When the (11-20) face of NaLi4NBr2 (space group R-3m) (7.6 Å slab) is calculated with r2SCAN meta-GGA, the electron affinity is 1.81 eV.
When the (11-20) face of HgGa4Sb4Te (space group R3m) (6.5 Å slab) is calculated with HSE06 hybrid DFT, the mean distance to the nearest neighbour is 2.651 Å, the distance between the film's outermost nuclei is 4.983 Å and the shortest distance between two atoms is 2.574 Å.
We ran SCAN+rVV10 on the (100) face of Ag2CdSiS4 (space group I-42m) (8.3 Å slab) and found that its electron affinity is 5.55 eV.
We ran DFT (PBEsol) on the (100) face of Fe7Ni3 (space group C2/m) (18.8 Å slab) and found that its magnetic moment is 1.86 μB/atom.
We ran HISS on K4IrO4 (space group C2/m) and found that its theoretical widest gap near the Fermi level is 3.197 eV, its theoretical gap between filled and empty levels is 3.197 eV and its largest spin moment on one atom is 1.528 μB.
We ran r2SCAN meta-GGA on Fr4NaAg3S4 (space group C2/m) and found that its formation energy is -0.84 eV/atom.
When TiAlBr6 (space group R-3) is calculated with r2SCAN meta-GGA, the density of states within about 0.4 eV of the Fermi level is 0.335 states/eV per atom, the spin polarisation near the Fermi level is 99.99 % and the largest spin moment on one atom is 0.930 μB.
We ran r2SCAN+rVV10 on Zn(Cu) in Zr3NiCu2Al3 (space group P31m) (site fraction 1/6) and found that its density of states within about 0.4 eV of the Fermi level is 0.460 states/eV per atom.
We ran r2SCAN meta-GGA on C(i)^{0} in epsilon carbide (Fe3C) (24 atoms/cell) and found that its density of states within about 0.4 eV of the Fermi level is 0.535 states/eV per atom, its spin polarisation near the Fermi level is -52.71 %, its net spin moment of the cell is 39.54 μB and its largest spin moment on one atom is 2.377 μB.
We ran rev-vdW-DF2 on Pd(Li) in KLi2AcBi2 (space group P-3m1) (site fraction 1/8) (remark: doubtful: it includes the strain energy of another functional's geometry) and found that its substitution energy is 0.56 eV.
We ran DFT (PBEsol) on Pd4Si (space group P4/nbm) and found that its density of states within about 0.2 eV of the Fermi level is 0.456 states/eV per atom, its shear modulus (Hill average) is 40.57 GPa, its Young's modulus (Hill average) is 113.4 GPa, its elastic constant C11 is 256.6 GPa, its elastic constant C12 is 165.3 GPa and its elastic constant C13 is 149.7 GPa. Measurements on Pd4Si (amorphous) find a shear modulus of 34.3 GPa and a Young's modulus of 88 GPa.
When the (010) face of Rb2LiVS4 (space group Fddd) (13.0 Å slab) is calculated with CHGNet 0.3.0+D3(BJ) (machine-learned potential), the surface energy is 0.27 J/m2.